The V$_\text{Sb}^{0}$ defect (next to 2 Al and 2 In) in ordered In$_{0.6}$Al$_{0.4}$Sb in I-4m2, tetragonal (cell size N$_{atoms}$ = 30) was studied in DFT (LDA) (remark: doubtful), where its total spin moment m$_s$ of the cell equals 0.000 Bohr magnetons and its maximum spin magnetic moment on a single atom equals 0.000 Bohr magnetons.
Within DFT-HSE06, the Cu$_\text{V}^{0}$ defect in Al$_2$Cu$_5$V in Pmmm, orthorhombic (cell size N$_{atoms}$ = 32) (remark: doubtful) is found to have a total spin moment m$_s$ of the cell of 2.136 Bohr magnetons.
Within DFT-PBEsol, the Cd$_\text{Cr}$ defect in AuCrF$_6$ in R-3, rhombohedral (sublattice concentration 1/4) is found to have a total spin moment m$_s$ of the cell of 6 Bohr magnetons and a maximum spin magnetic moment on a single atom of 1.578 Bohr magnetons.
The V$_\text{Cs}^{0}$ defect in ordered Cs$_{0.5}$K$_{1.5}$AuSb in Pm, monoclinic (cell size N$_{atoms}$ = 32) was studied in DFT-PBEsol (remark: doubtful: the moment doesn't fit the electron count, so bands are partly filled on this k-mesh), where its total spin moment m$_s$ of the cell equals 0.791 Bohr magnetons and its maximum spin magnetic moment on a single atom equals 0.059 Bohr magnetons.
The Pb$_\text{Al}$ defect (4-fold site) in dicalcium aluminate in Fmmm, orthorhombic (sublattice concentration 1/8) was studied in PBEsol+D3(BJ), where its total spin moment m$_s$ of the cell equals 1 Bohr magnetons and its maximum spin magnetic moment on a single atom equals 0.193 Bohr magnetons.
Within mBJ, B substituting for Si in AgAlSiO4 in I-4 (1 in 5) is found to have a total spin moment m$_s$ of the cell of 1 Bohr magnetons and a maximum spin magnetic moment on a single atom of 0.161 Bohr magnetons.
The Te$_\text{Cl}$ defect (site 3 of 4) in Cl$_4$Sr in P-1, triclinic (sublattice concentration 1/24) was studied in PBEsol+SOC (remark: doubtful: the moment doesn't fit the electron count, so bands are partly filled on this k-mesh), where its total spin moment m$_s$ of the cell equals 0.774 Bohr magnetons, its maximum spin magnetic moment on a single atom equals 0.309 Bohr magnetons and its largest single-atom μ$_{orb}$ (magnitude) equals 0.109 Bohr magnetons.
Within DFT (LDA), the B$_\text{C}$ defect in CClO$_2$Pb in C2/m, monoclinic (sublattice concentration 1/8) is found to have a total spin moment m$_s$ of the cell of 1 Bohr magnetons and a maximum spin magnetic moment on a single atom of 0.108 Bohr magnetons.
Within DFT-PBEsol, the Fe$_\text{Sn}$ defect in chalcopyrite-type zinc tin antimonide (sublattice concentration 1/8) (remark: doubtful: the moment doesn't fit the electron count, so bands are partly filled on this k-mesh) is found to have a total spin moment m$_s$ of the cell of 3.029 Bohr magnetons and a maximum spin magnetic moment on a single atom of 2.565 Bohr magnetons.
Within rVV10, a neutral Br vacancy (5-fold site) in KSnFBr2 in P21/m (30-atom cell) is found to have a total spin moment m$_s$ of the cell of 1 Bohr magnetons and a maximum spin magnetic moment on a single atom of 0.068 Bohr magnetons.
A neutral Cu vacancy in Ba2CuF6 in Cmce (36-atom cell) was studied in DFT-PBEsol, where its total spin moment m$_s$ of the cell equals 3 Bohr magnetons and its maximum spin magnetic moment on a single atom equals 1.034 Bohr magnetons.
Within DFT-r2SCAN, the Bi$_\text{Sn}$ defect in AgGaS$_4$Sn in I-4, tetragonal (sublattice concentration 1/5) is found to have a total spin moment m$_s$ of the cell of 1 Bohr magnetons and a maximum spin magnetic moment on a single atom of 0.155 Bohr magnetons.
The Rh$_\text{Mg}$ defect in cubic magnesium germanide (x_Rh = 3.12%) was studied in DFT-PBEsol (remark: doubtful: the moment doesn't fit the electron count, so bands are partly filled on this k-mesh), where its total spin moment m$_s$ of the cell equals 1.863 Bohr magnetons and its maximum spin magnetic moment on a single atom equals 0.574 Bohr magnetons.
The V$_\text{Se}^{0}$ defect (site 3 of 4) in Cr$_5$KSe$_8$ in C2/m, monoclinic (cell size N$_{atoms}$ = 28) was studied in DFT-PBEsol (remark: doubtful: it relaxed to a cell whose proportions differ from the given one's by over 8%), where its total spin moment m$_s$ of the cell equals 31.99 Bohr magnetons and its maximum spin magnetic moment on a single atom equals 3.207 Bohr magnetons.
Within DFT-r2SCAN, the Se$_\text{Cl}$ defect in ClH$_2$Y in P6/mmm, hexagonal (x_Se = 25%) (remark: doubtful) is found to have a total spin moment m$_s$ of the cell of 0.440 Bohr magnetons and a maximum spin magnetic moment on a single atom of 0.240 Bohr magnetons.
Cl substituting for O (5-fold site) in NaLiCO3 in P-62m (1 in 18) was studied in r²SCAN+D4, where its total spin moment m$_s$ of the cell equals 1 Bohr magnetons and its maximum spin magnetic moment on a single atom equals 0.199 Bohr magnetons.
Within DFT-PBEsol, the Sb$_\text{Te}$ defect in a sheet of ordered Hf$_{0.5}$Zr$_{0.5}$STe (x_Sb = 12.5%) (remark: doubtful) is found to have a total spin moment m$_s$ of the cell of 0.444 Bohr magnetons and a maximum spin magnetic moment on a single atom of 0.042 Bohr magnetons.
Within r²SCAN+rVV10, the H$_\text{i}^{0}$ defect in CoCu$_2$Pd$_9$ in P4/mmm, tetragonal (cell size N$_{atoms}$ = 48) (remark: not the ground state; doubtful) is found to have a total spin moment m$_s$ of the cell of 15.33 Bohr magnetons.
S substituting for Cl in K2MgCl2I2 in I4/mmm (1 in 10) was studied in DFT-r2SCAN, where its total spin moment m$_s$ of the cell equals 1 Bohr magnetons and its maximum spin magnetic moment on a single atom equals 0.567 Bohr magnetons.
Within HSE03, a neutral Cs vacancy (9-fold site) in Cs3IrF6 in C2/m (30-atom cell) (remark: doubtful) is found to have a total spin moment m$_s$ of the cell of 0.291 Bohr magnetons.
Within r²SCAN+rVV10, the S$_\text{Br}^{0}$ defect in AlBrS in C2/m, monoclinic (cell size N$_{atoms}$ = 36) is found to have a total spin moment m$_s$ of the cell of 1 Bohr magnetons and a maximum spin magnetic moment on a single atom of 0.330 Bohr magnetons.
Within r²SCAN+D3(BJ), the F$_\text{i}^{0}$ defect in Bi$_2$InSb$_3$Te$_9$ in P3m1, trigonal (cell size N$_{atoms}$ = 45) (remark: doubtful: the moment doesn't fit the electron count, so bands are partly filled on this k-mesh) is found to have a total spin moment m$_s$ of the cell of 0.555 Bohr magnetons and a maximum spin magnetic moment on a single atom of 0.112 Bohr magnetons.
A neutral Ga vacancy (site 6 of 7) in Ga7N2P3As2 in P1 (28-atom cell) was studied in DFT-r2SCAN (remark: doubtful: the moment doesn't fit the electron count, so bands are partly filled on this k-mesh), where its total spin moment m$_s$ of the cell equals 0.554 Bohr magnetons and its maximum spin magnetic moment on a single atom equals 0.168 Bohr magnetons.
Within PBEsol+U, the Ni$_\text{Pb}$ defect in rock salt lead(II) telluride in Fm-3m, cubic (sublattice concentration 1/16) is found to have a total spin moment m$_s$ of the cell of 1.998 Bohr magnetons and a maximum spin magnetic moment on a single atom of 1.510 Bohr magnetons.
Within DFT-PBEsol, the As$_\text{O}$ defect in CsCuK$_4$O$_2$Se in P4/mmm, tetragonal (sublattice concentration 1/8) is found to have a total spin moment m$_s$ of the cell of 1 Bohr magnetons and a maximum spin magnetic moment on a single atom of 0.186 Bohr magnetons.
Within DFT-r2SCAN, the W$_\text{Ru}$ defect (site 1 of 3) in tetragonal Ge$_3$Ru$_2$ (sublattice concentration 1/16) is found to have a total spin moment m$_s$ of the cell of 1.926 Bohr magnetons and a maximum spin magnetic moment on a single atom of 0.724 Bohr magnetons.
The V$_\text{O}^{0}$ defect (next to 1 Cu) in CuO$_3$Y in Pnma, orthorhombic (cell size N$_{atoms}$ = 40) was studied in SOGGA (remark: doubtful), where its total spin moment m$_s$ of the cell equals 0.146 Bohr magnetons and its maximum spin magnetic moment on a single atom equals 0.308 Bohr magnetons.
Mn substituting for Ti (site 2 of 2) in La4Ti3O12 in R-3 (1 in 6) was studied in DFT-PBEsol, where its total spin moment m$_s$ of the cell equals 3 Bohr magnetons.
Within optPBE-vdW, the Sc$_\text{i}^{0}$ defect in Cl$_{12}$NiSc$_7$ in R-3, rhombohedral (cell size N$_{atoms}$ = 40) (remark: doubtful: the moment doesn't fit the electron count, so bands are partly filled on this k-mesh) is found to have a total spin moment m$_s$ of the cell of 0.760 Bohr magnetons and a maximum spin magnetic moment on a single atom of 0.510 Bohr magnetons.
The Mg$_\text{V}$ defect in corundum-type vanadium(III) oxide (sublattice concentration 1/16) was studied in DFT-HSE06 (remark: doubtful: the cells may be in different spin or electronic states, so their differences needn't come from the stated change), where its total spin moment m$_s$ of the cell equals 27 Bohr magnetons.
Within DFT-PBEsol, the V$_\text{In}^{0}$ defect (site 4 of 6) in As$_6$GaIn$_6$P in P1, triclinic (cell size N$_{atoms}$ = 42) (remark: doubtful: it relaxed to a cell whose proportions differ from the given one's by over 8%) is found to have a total spin moment m$_s$ of the cell of 0.133 Bohr magnetons and a maximum spin magnetic moment on a single atom of 0.026 Bohr magnetons.
Within optB86b-vdW, the Cd$_\text{Cu}$ defect in Ba$_3$Cu$_2$O$_5$S$_2$Sc$_2$ in I4/mmm, tetragonal (sublattice concentration 1/4) (remark: doubtful: the moment doesn't fit the electron count, so bands are partly filled on this k-mesh) is found to have a total spin moment m$_s$ of the cell of 0.750 Bohr magnetons and a maximum spin magnetic moment on a single atom of 0.130 Bohr magnetons.